hydroxylated (1̄11) surface of monoclinic HfO₂ with 2.3 terminal and 2.3 bridging OH groups per nm², surface Hf atom (bonded to 6 O, and to O of the adsorbate; 1.6 Å below the adsorbate-free surface's top heavy atom; one of 2 alike) beside intact adsorbed RuO4, areal coverage of 0.76 per square nanometer | PBEsol ΔSCF on r²SCAN+rVV10 geometries (remark: its lab check passed, but had no case like this; its calibration, in a metal, may not carry over; less sure for a transition metal in a compound) | binding energy Eb of the hafnium 4f7/2 level with respect to the vacuum level of the surface without adsorbates (calibrated to one measured line) 20.95 eV